{"formula": "Sc5Zn4Al(101) slab", "sg": "P4/mmm", "case": "6.5 Å slab", "xc": "r²SCAN", "surface energy per unit area [J/m²]": 1.63}
{"formula": "Ru3RhPt2(11-20) slab", "sg": "P3m1", "case": "4.1 Å slab", "xc": "r²SCAN", "surface energy per unit area [J/m²]": 2.76}
{"formula": "PtNi3Al6", "sg": "P3m1", "case": "(11-20) surface, 4.1 Å film", "xc": "HISS", "remark": "doubtful: it includes the strain energy of another functional's geometry", "surface energy per unit area [J/m²]": 1.86}
{"formula": "Mn5Fe2Ni3(110) slab", "sg": "Cmmm", "case": "4.6 Å slab", "xc": "r²SCAN", "remark": "doubtful: this method may have relaxed the cell to another structure than the given one", "surface energy per unit area [J/m²]": 2.25}
{"formula": "RhPtCu2(11-20) slab", "sg": "R3m", "case": "8.0 Å slab", "xc": "PET-OMAD-S (machine-learned potential)", "surface energy per unit area [J/m²]": 2.19}
{"formula": "MgSO4(110) slab", "sg": "I4_1/amd", "case": "9.3 Å slab", "xc": "MACE-MPA-0+D3(BJ) (machine-learned potential)", "surface energy per unit area [J/m²]": 0.74}
{"formula": "InCdBr3(001) slab", "sg": "Pnma", "case": "15.1 Å slab", "xc": "r²SCAN", "surface energy per unit area [J/m²]": 0.07}
{"formula": "V4Al5(001) slab", "sg": "I4/mmm", "case": "7.1 Å slab", "xc": "r²SCAN", "surface energy per unit area [J/m²]": 1.88}